Computed values

monoclinic Pb₅S₃Se₂ (space group C2/m, #12), neutral S-site vacancy (site 1 of 2), 30 atoms per supercell, pure elements as reference
functional: DFT-PBEsol
E_f: 2.1 eV

rhombohedral Ga₃AlO₆ (space group R3, #146), neutral Al-site vacancy, 40 atoms per supercell, pure elements as reference
functional: SevenNet-l3i5 (machine-learned potential)
E_f: 11.8 eV

Ta2Nb3N5 (space group P-6m2), neutral Nb vacancy (site 1 of 2), 40-atom cell, from the pure elements
functional: DFT-PBE
E_f: 3.6 eV

WVS4 (space group P-6m2), neutral H interstitial, 24-atom cell, from the pure elements
functional: PET-OMat-S (machine-learned potential)
remark: doubtful: it includes the strain energy of another functional's geometry
E_f: 0.2 eV

orthorhombic In₂AlN₃ (space group Cmc2₁, #36), neutral Al self-interstitial, 36 atoms per supercell, pure elements as reference
functional: DFT (LDA)
remark: doubtful: it includes the strain energy of another functional's geometry
E_f: 4.1 eV

monoclinic GeSi₅ (space group Cm, #8), neutral interstitial O, 36-atom simulation cell, Ge-rich chemical potentials
functional: DFT (LDA)
remark: doubtful: it includes the strain energy of another functional's geometry
E_f: -3.5 eV

orthorhombic InAl₂N₃ (space group Cmc2₁, #36), neutral Al-site vacancy (site 1 of 2), 24 atoms per supercell, pure elements as reference
functional: DFT-PBEsol
remark: doubtful: it relaxed to a cell whose proportions differ from the given one's by over 8%
E_f: 9.1 eV

tetragonal InGa₂AlP₄ (space group P-4m2, #115), neutral In-on-Ga antisite defect, 32 atoms per supercell, pure elements as reference
functional: DFT (LDA)
remark: doubtful: it includes the strain energy of another functional's geometry
E_f: 0.4 eV

triclinic Sb₄Se₃Te₃ (space group P-1, #2), neutral interstitial H, 30 atoms per supercell, pure elements as reference
functional: r²SCAN+D3(BJ)
remark: doubtful
E_f: 1.0 eV

trigonal ZrPtSe₃Te (space group P3m1, #156), neutral Zr-on-Pt antisite defect, 24 atoms per supercell, pure elements as reference
functional: r²SCAN+D3(BJ)
E_f: -1.8 eV

monoclinic Al₄AsSb₃ (space group Cm, #8), neutral Al-site vacancy (site 4 of 4), 32 atoms per supercell, pure elements as reference
functional: MACE-MPA-0 (machine-learned potential)
E_f: 1.6 eV

rhombohedral SbFeO₃ (space group R3c, #161), neutral Sb-site vacancy, 30 atoms per supercell, pure elements as reference
functional: DFT-PBEsol
E_f: 2.9 eV

Li3Bi (space group P63/mmc), neutral Li vacancy (9-fold site), 24-atom cell, Li-rich
functional: PBEsol+D3(BJ)
E_f: 1.5 eV

alpha-Si3N4 (space group P31c), neutral Si interstitial, 28-atom cell, N-rich
functional: DFT-PBE
remark: doubtful
E_f: 8.4 eV

GaSe (gallium selenide), neutral Ga-on-Se antisite defect in a sheet, 36-atom simulation cell, Ga-rich chemical potentials
functional: DFT-r2SCAN
E_f: 2.0 eV

InGa3Al2N6 (space group P3m1), neutral Ga vacancy (site 3 of 3), 36-atom cell, from the pure elements
functional: PW91
remark: doubtful: it includes the strain energy of another functional's geometry
E_f: 6.8 eV

monoclinic Si₃GeO₈ (space group C2, #5), neutral Ge-on-Si antisite defect (site 2 of 2), 24 atoms per supercell, pure elements as reference
functional: MACE-MPA-0+D3(BJ) (machine-learned potential)
E_f: 3.7 eV

orthorhombic TaNbO₅ (space group Pmm2, #25), neutral interstitial H, 28 atoms per supercell, pure elements as reference
functional: PET-OMat-S (machine-learned potential)
E_f: 2.6 eV

B2 ruthenium aluminide (space group Pm-3m, #221), neutral Al-site vacancy, 32-atom simulation cell, Ru-rich chemical potentials
functional: DFT-PBEsol
E_f: 3.3 eV

cubic cadmium selenide (space group F-43m, #216), neutral Cd self-interstitial, 32-atom simulation cell, Se-rich chemical potentials
functional: rSCAN
remark: doubtful: it includes the strain energy of another functional's geometry
E_f: 3.9 eV

hexagonal TaWSe₄ (space group P-6m2, #187), neutral Se-on-W antisite defect, 24 atoms per supercell, pure elements as reference
functional: vdW-DF-cx
remark: doubtful: it includes the strain energy of another functional's geometry
E_f: 4.2 eV

monoclinic In₂GaAs₂Sb (space group Cm, #8), neutral Sb-on-As antisite defect, 30 atoms per supercell, pure elements as reference
functional: PET-OMat-S (machine-learned potential)
E_f: 0.4 eV

rhombohedral Cd₂SSe (space group R3m, #160), neutral Se-site vacancy, 28 atoms per supercell, pure elements as reference
functional: DFT-PBEsol
remark: doubtful: it includes the strain energy of another functional's geometry
E_f: 2.9 eV

rhombohedral MnFe₂Al (space group R-3m, #166), neutral Al-site vacancy, 32 atoms per supercell, pure elements as reference
functional: DFT (LDA)
remark: doubtful
E_f: 3.9 eV